cubic diamond (carbon), N–S defect pair ($\mathrm{N_{C}}$–$\mathrm{S_{C}}$), charge +2, spin 1/2, about C3v symmetry, nucleus: C with 1 N at 1.49 Å and 3 C at 1.52 to 1.56 Å, 1.49 Å from the atom with the most spin, mean of 3 alike; r2SCAN on HSE06 geometries (remark: in a test radical the isotropic part was over 25% off the all-electron value); isotropic ¹³C hyperfine coupling constant: -7.19 MHz; dipolar ¹³C hyperfine coupling constant T (A∥ = a$_{iso}$ + 2T): 1.02 MHz
4H-SiC in P63mc, Be on Si's site next to Ga on Si's site, 4H polytype, charge 0, spin 1/2, on the hexagonal site of Si and the hexagonal site of Si, about C1 symmetry, nucleus: C with 1 Be at 1.83 Å, 2 Si at 1.84 to 1.86 Å and 1 Ga at 2.09 Å, 3.1 Å from the atom with the most spin; DD-PBE0 on HSE06 geometries (remark: not fully relaxed; probably depends on the cell's size); isotropic ¹³C hyperfine coupling constant: 5.60 MHz; dipolar ¹³C hyperfine coupling constant T (A∥ = a$_{iso}$ + 2T): 6.97 MHz; integrated spin magnetization in the atom's Voronoi volume: 0.058 electrons